Simulation summary

InGaZnO4 with an amorphous structure, O atom (bonded to 2 In, 1 Ga and 1 Zn at 1.94 to 2.28 Å), sample 2, generated by quenching, no defect introduced / r2SCAN with semicore states (remark: such values missed their lab check; a learned potential made the glass; the sign means little, as η is near 1) / oxygen-17 quadrupolar coupling C_Q: 2.00 MHz